Calculated properties

crystal & space group & system & functional & remark & result \\
\hline
Pt$_{2}$Ag$_{3}$ & - & (110)-oriented film, about 9 Å thick ({210} on the underlying cubic axes), with Cu for the outermost Ag & DFT-PBEsol & - & mean distance to the closest neighbouring atom 2.646 angstrom; z$_{max}$ − z$_{min}$ of the atomic positions 7.685 angstrom; nearest-neighbor distance between a substituted site and the rest of the film 2.512 angstrom \\
Ca$_{3}$CuN$_{2}$O(110) surface & P4/mmm & 7.4 Å film & DFT-r2SCAN & - & mean distance to the closest neighbouring atom 2.097 angstrom; z$_{max}$ − z$_{min}$ of the slab's atomic positions 5.065 angstrom; minimum interatomic distance 1.794 angstrom \\
TiFe2Co5 & I4/mmm & (100) surface, 5.8 Å film & DFT-r2SCAN & doubtful & mean distance to the closest neighbouring atom 2.420 angstrom; z$_{max}$ − z$_{min}$ of the slab's atomic positions 4.387 angstrom; minimum interatomic distance 2.346 angstrom \\
TaMo2 & P4/mmm & (110) surface, 9.0 Å film & DFT-r2SCAN & - & mean distance to the closest neighbouring atom 2.685 angstrom; z$_{max}$ − z$_{min}$ of the slab's atomic positions 6.770 angstrom; minimum interatomic distance 2.624 angstrom \\
Ta$_{5}$Pt(110) surface & C2/m & 6.3 Å film & DFT-r2SCAN & - & mean distance to the closest neighbouring atom 2.652 angstrom; z$_{max}$ − z$_{min}$ of the slab's atomic positions 4.876 angstrom; minimum interatomic distance 2.603 angstrom \\
TiPtSi2 & Pmn21 & (100) surface, 10.0 Å film & DFT-r2SCAN & - & mean distance to the closest neighbouring atom 2.496 angstrom; z$_{max}$ − z$_{min}$ of the slab's atomic positions 8.151 angstrom; minimum interatomic distance 2.436 angstrom \\
La$_{2}$AgF$_{8}$(010) surface & C2/m & 11.3 Å film & DFT-r2SCAN & - & mean distance to the closest neighbouring atom 2.218 angstrom; z$_{max}$ − z$_{min}$ of the slab's atomic positions 11.13 angstrom; minimum interatomic distance 2.066 angstrom \\
K2NaCrF6 & Fm-3m & (110) surface, 11.7 Å film & DFT-HSE06 & - & mean distance to the closest neighbouring atom 2.102 angstrom; z$_{max}$ − z$_{min}$ of the slab's atomic positions 11.17 angstrom; minimum interatomic distance 1.857 angstrom \\
TiTaW2 & Imm2 & (010) surface, 6.8 Å film & DFT-r2SCAN & - & mean distance to the closest neighbouring atom 2.691 angstrom; z$_{max}$ − z$_{min}$ of the slab's atomic positions 4.447 angstrom; minimum interatomic distance 2.638 angstrom \\
V$_{5}$Mo$_{3}$(110) surface & P4/mmm & 10.7 Å film & DFT-r2SCAN & - & mean distance to the closest neighbouring atom 2.556 angstrom; z$_{max}$ − z$_{min}$ of the slab's atomic positions 8.621 angstrom; minimum interatomic distance 2.491 angstrom \\
Ti$_{3}$Ru$_{2}$Pt(110) surface & P4/mmm & 8.8 Å film & DFT-r2SCAN & - & mean distance to the closest neighbouring atom 2.562 angstrom; z$_{max}$ − z$_{min}$ of the slab's atomic positions 6.778 angstrom; minimum interatomic distance 2.424 angstrom \\
VSnS$_{4}$ & Pmn2$_{1}$ & 2D form, 2 layers & r2SCAN+D3(BJ) & - & mean distance to the closest neighbouring atom 2.411 angstrom; z$_{max}$ − z$_{min}$ of the atomic positions 8.686 angstrom; mean layer spacing 5.782 angstrom \\